LDA on r²SCAN+rVV10 geometries predicts that a vacuum-separated HfO2 (011) slab containing 8 cation planes and constructed from the non-centrosymmetric orthorhombic structure (space group Pca2_1) (polar along c, each face carrying 1 × 2 F in place of 1 O per 37 Å²) (remark: not checked against measurements) has a parent bulk phase energy with the monoclinic (P21/c) bulk set to zero of 48.6 meV per cation.
one-shot HSE06 on r²SCAN+rVV10 orbitals and geometries gives a vacuum-separated ZrO2 (100) slab containing 8 cation planes and constructed from the tetragonal structure (space group P42/nmc) (Miller indices based on a 3.6 × 3.6 × 5.2 Å unit cell, each surface carrying 3 extra O in peroxide form per 37 Å² cell) (remark: not checked against measurements) a parent bulk phase energy with the monoclinic (P21/c) bulk set to zero of 96.6 meV per cation.